DFT results

| crystal | space group | system | method | remark | result |
|---|---|---|---|---|---|
| HfZrO4 (HZO) | Pc, no. 7 | interstitial hydrogen adjacent to lanthanum on the zirconium site (H(i)–La(Zr)), polar orthorhombic phase, Hf and Zr in alternate (001) planes, charge +1, spin 1/2, about C1 symmetry, nucleus: O with 1 O at 2.07 Å, 1 Hf at 2.08 Å, 1 Zr at 2.12 Å and 1 La at 2.31 Å, with the most spin | HSE06 hybrid DFT | a lower, rearranged state exists | ¹⁷O A-tensor eigenvalue of smallest magnitude 24.7 MHz; ¹⁷O principal hyperfine coupling constant (middle by magnitude) 25.6 MHz; principal component of A(¹⁷O) with the largest absolute value -233 MHz; core-polarization contribution to the ¹⁷O isotropic hyperfine coupling constant 73.9 MHz |
| hydroxylated monoclinic HfO2(001), with 7.6 bridging OH per nm² | - | N atom (in C8H25N4Sn; bonded to H, 2 C and Sn; donating an H bond to O) of reacted Sn(NMe2)4 (turned into C8H25N4Sn (with H from the slab, on Hf and O)), coverage 0.95 per nm² | r²SCAN on r²SCAN+rVV10 geometries | other products may be lower | Bader charge on N in the ground state -1.27 e; final-state partial charge on N from Bader analysis, including the charge of the core hole -1.24 e; ΔN_Bader of the adsorbate (core-hole state minus ground state, overestimates charge transfer) 0.17 |
| N_O in amorphous In-Ga-Zn-O (In:Ga:Zn = 5:1:3) | - | at an O site originally bonded to Zn at 1.91 Å, Zn at 1.99 Å, In at 2.25 Å | HSE06 (relaxed in HSE06) | a learned potential made the glass; not checked against measurements, and a related check on crystals missed; one site in one model | effective correlation energy U -0.70 eV |
| (001)-oriented polar orthorhombic HfO2 (space group Pca2_1) between short-circuited tantalum-terminated TaC(111) electrodes | - | 8 cation planes thick, rock-salt TaC strained to fit the film, abrupt single-domain model, polarization counted from cubic fluorite | PBEsol on r²SCAN+rVV10 geometries | not checked against measurements | out-of-plane internal field E_int in the film (positive if parallel to the polarization) 4.4 MV/cm |
| Ru (ruthenium metal) | Fm-3m, no. 225 | in shear on (110) along [1-10], other stresses relaxed | r2SCAN meta-GGA | not checked against measurements; approximate; only a few wavevectors were tested | critical true stress σ_c (phonon instability occurs first) 15.3 GPa; engineering shear strain at the onset of instability 11.1 % |
| Si3H8(ads) → SiH3SiH2SiH2(ads) + H(ads) on iPr-dad-precovered (0.6 nm⁻²) Ni/Si-terminated NiSi(111) | - | 1.54 nm² cell, iPr-dad: 1,4-diisopropyl-1,4-diazabutadiene | harmonic transition-state theory on optB88-vdW//rev-vdW-DF2 | the same calculation in rev-vdW-DF2 missed its lab check on clean surfaces' barriers; an adsorbed state may be short-lived; getting through the layer probably has a higher barrier; no saddle, as the path falls straight to the products | log10(k_f/s⁻¹) at 200 °C 10.5; log10(k_f/s⁻¹) at 300 °C 10.7; log10(k_f/s⁻¹) at 400 °C 10.8 |
| free-standing wz-AlN(0001) (bulk space group P6_3mc, thickness of 7 cation layers) | - | 2×2 cell, with 3 × (OH⁻ added on the positive face and H⁺ added on the negative face) per 33 Å² cell | r²SCAN+rVV10 | not checked against measurements; the bare film is only metastable | adsorption energy ΔE_ads of H2O on the bare slab, normalized per pair of surface charges added (negative if stabilizing) -5.670 eV |
| amorphous mixed oxide of indium, gallium and zinc in the atomic proportions 10:1:1 | - | In atom (bonded to 5 O at 2.03 to 2.22 Å), defect-free, quenched sample 6 | r²SCAN with semicore states | such values missed their lab check, which had only other elements; a learned potential made the glass | ¹¹⁵In quadrupole coupling C_Q (eQV_zz/h) 211 MHz |
| non-crystalline In-Zn oxide of metal composition In:Zn = 1:1 | - | 90 O atoms, defect-free, quenched sample 6 | r2SCAN meta-GGA | not checked against measurements; a learned potential made the glass | initial-state O 1s core-electron binding energy (CEBE) relative to the mean of all O atoms, averaged across the 7 with bonds to 2 In and 1 Zn -0.10 eV; initial-state O 1s core-electron binding energy (CEBE) relative to the mean of all O atoms, averaged across the 32 with bonds to 2 In and 2 Zn 0.02 eV; initial-state O 1s core-electron binding energy (CEBE) relative to the mean of all O atoms, averaged across the 5 with bonds to 3 In -0.34 eV; initial-state O 1s core-electron binding energy (CEBE) relative to the mean of all O atoms, averaged across the 16 with bonds to 3 In and 1 Zn 0.10 eV; initial-state O 1s core-electron binding energy (CEBE) relative to the mean of all O atoms, averaged across the 3 with bonds to 3 In and 2 Zn -0.10 eV; initial-state O 1s core-electron binding energy (CEBE) relative to the mean of all O atoms, averaged across the 7 with bonds to 4 In 0.05 eV |
| a single Os adatom on Rh(111) | - | - | r²SCAN+rVV10 | this method missed its lab check on metal adatoms; functionals disagree on its spin; the slab's magnetism may be an artefact | adatom binding energy relative to the free atom (negative = bound) -5.417 eV |
| non-crystalline Ga-Zn oxide of metal composition Ga:Zn = 1:2 | - | O atom (of a hydroxyl; neighbours Zn at 2.06 Å (which has 4 O), Zn at 2.08 Å (4 O), Zn at 2.08 Å (4 O); H at 0.968 Å; 0.97 Å from the defect) at interstitial H (charge -1; as a hydroxyl; nearest metals Zn at 2.4 Å, Zn at 2.6 Å, Zn at 2.6 Å, Zn at 2.6 Å and Zn at 2.7 Å) | HSE06 ΔSCF on r²SCAN geometries | a learned potential made the glass; metals trap two of the electrons, and in HSE06 such forms are almost never as stable as charge +1; includes a lasting rearrangement of the glass; without the cell's charged background, about 0.2 eV higher per unit of positive charge | core-electron binding energy shift ΔCEBE of O 1s from the O mean in the defect-free film 1.00 eV |
| m-zirconium oxide | - | chromium on the zirconium site (CrZr), charge +1, spin 1/2, about C1 symmetry, nucleus: Zr with 7 O at 2.03 to 2.30 Å, 3.13 Å from the atom with the most spin | HSE06 hybrid DFT | hardly checked against measurements for such a metal; the isotropic part is numerically unsure by about 3 MHz; the isotropic part lacks core polarization | zirconium-91 principal hyperfine coupling (smallest in magnitude) -18.5 MHz; A(⁹¹Zr) principal value (middle in magnitude) -19.6 MHz; largest-magnitude principal value of the ⁹¹Zr hyperfine tensor -25.0 MHz |
| CH3CH(CH3)OH* → CH3CH(CH3)O* + H* on Mo(110) precovered with 10.7 CO/nm² | - | 1.12 nm² cell | RPBE//rev-vdW-DF2 | - | E_TS relative to the gas-phase reactant 2.69 eV |
| NH2 adsorbed on GaAs(100)-(2×2), ending in As-S pairs | - | coverage 0.78 per nm², intact | RPBE-D3//r²SCAN+rVV10 | not checked against measurements; a bond of the surface opens | adsorbate binding energy E_b (more negative = stronger binding) -1.66 eV |
| NbSi2 (niobium disilicide) | P6222, no. 180 | hafnium on the silicon site (HfSi) | PBEsol on r²SCAN geometries | not checked against measurements | solution energy of Hf relative to bulk Hf and bulk Si 1.87 eV |
| cubic yttrium(III) oxide | - | interstitial hydrogen adjacent to silicon on the yttrium site (H(i)–Si(Y)), charge +1, spin 1/2, on the Y site with 6 O at a mean 2.28 Å, about C1 symmetry, nucleus: O with 1 Si at 1.66 Å and 3 Y at 2.37 to 2.68 Å, 1.66 Å from the atom with the most spin | PBEsol on HSE06 geometries | this charge is never the stable one | isotropic ¹⁷O HFCC -42.3 MHz; A_dip(¹⁷O) (A∥ = A_iso + 2A_dip) -7.76 MHz; oxygen-17 quadrupole coupling constant (QCC) -3.37 MHz; spin density integrated over the atom's Voronoi cell 0.052 electrons |
| Si–Si bond scission in SiF3-SiF3 (Si cluster model) by aqueous HF2⁻ | - | 3 further explicit waters, etchant at 1 mol/L, associative path | ωB97M-V/SMD//B3LYP-D4 | this method missed its lab check | Gibbs free energy barrier at 25 °C (largest rise from the reactants or any preceding minimum) 35.0 kJ mol⁻¹; per-bond log10 TST rate (rate in s⁻¹) for 1 M etchant at T = 25 °C 6.7 |
| reactant-complex minimum on the gas-phase potential energy surface for the oxidative addition MoCl4 + H2S → MoH(SH)Cl4 | - | triplet | ωB97X-D3(BJ) | - | r(S–H) of the scissile bond 1.34 Å; Mayer bond order of the S–H bond broken in the reaction 0.95; Mo–S distance (bond formed in the reaction) 2.61 Å; Mo-S Mayer bond order (bond formed by the reaction) 0.51; Mo–H distance (bond formed in the reaction) 3.13 Å; Mo-H Mayer bond order (bond formed by the reaction) 0.00 |
| dissociation of adsorbed CH3CHCH2 into adsorbed CH2CHCH2 and H on AlCl-precovered Al/Co-terminated CoAl(110) (6.6 AlCl/nm²) | - | 0.91 nm² cell | r²SCAN+rVV10//rev-vdW-DF2 | the same calculation in rev-vdW-DF2 missed its lab check on clean surfaces' barriers; an adsorbed state may be short-lived; the layer rearranges into a higher form than its reference, and a lower one may exist; the slab's lower magnetic state isn't used | activation barrier for the back reaction starting from separately adsorbed products 0.75 eV |
| alpha-aluminium oxide | - | rhodium on the aluminum site (RhAl), charge -2, spin 1, about C3 symmetry, nucleus: O with 4 Al at 1.84 to 2.00 Å, 4.83 Å from the atom with the most spin, mean of 3 alike | DD-PBE0 on HSE06 geometries | - | isotropic ¹⁷O HFCC -1.25 MHz; A_dip(¹⁷O) (A∥ = A_iso + 2A_dip) -0.28 MHz; oxygen-17 quadrupole coupling constant (QCC) 3.05 MHz; spin density integrated over the atom's Voronoi cell 0.003 electrons |
| Al(CH3)3 adsorbed on Al-terminated Al3Ti(110) precovered with 15.0 F per nm² | - | 1.4 nm² cell | rev-vdW-DF2 | this method missed its lab check on clean surfaces; the surface itself rearranges; an adsorbed state may be short-lived; the layer has a lower arrangement that the search missed; may include a further rebuilding of the surface; it binds differently on the clean surface | adsorption energy relative to that on the clean surface (positive = destabilized) 0.20 eV |
| Sc- and Cl-doped o-ZrO2 (Pca2₁), Sc on 6.25% of cation sites and Cl on 3.12% of anion sites | - | stress-free, one quasi-random Zr30Sc2O62Cl2 cell | HSE06 hybrid DFT | not checked against measurements | computed band gap (counting any defect levels) 5.43 eV |
| cubic gallium(III) phosphide | - | rhodium on the gallium site (RhGa), net spin 1 μB at charge +1 and 0 μB at charge 0 | HSE06 hybrid DFT | the spin is unsure; a lower electronic state was found; the carrier changes its orbital on the way; such barriers missed their lab check, and real ones can be far lower | Marcus barrier for hole capture in charge state 0 0.04 eV |
| 4H-silicon carbide | P63mc, no. 186 | interstitial fluorine adjacent to scandium on the silicon site (F(i)–Sc(Si)), in its lowest form at each charge | DD-r²SCAN | not checked against measurements | relaxation volume in charge state 0 19.7 Å³; formation energy sensitivity to equibiaxial tensile strain in the (001) plane for the defect with charge 0, ∂E_form/∂ε -435 meV/%; minimum ∂E_form/∂ε over orientations, uniaxial tension along [100] with lateral relaxation, charge state 0 -174 meV/%; highest slope of formation energy vs. tensile strain among defect orientations, uniaxial stress along [100], charge 0 -172 meV/% |